According to rev-vdW-DF2, the cyclo-CH2CH2CH2CH2CHCH adsorption structure on Co(0001) has a minimum adsorbate–surface C–Co distance of 2.07 Å, a minimum adsorbate–surface H–Co distance of 1.83 Å, an intra-adsorbate C–H bond length of 1.14 Å and a longest C–C bond in the adsorbed species of 1.55 Å.